First-principles data

Q: What does r2SCAN meta-GGA give for Ca4Au3In intermetallic [Im-3m]?
A: The enthalpy of formation is -0.71 eV per atom.

Task: estimate the r2SCAN meta-GGA result for GaAlO3 (gallium aluminum oxide) [R32].
Answer: enthalpy of formation -2.68 eV per atom

Task: estimate the HSEsol result for Sr2ZnO2Cl2 [I4/mmm].
Answer: enthalpy of formation -2.46 eV per atom

Task: estimate the r2SCAN meta-GGA result for CaYCu4 intermetallic [Imm2].
Answer: enthalpy of formation -0.16 eV per atom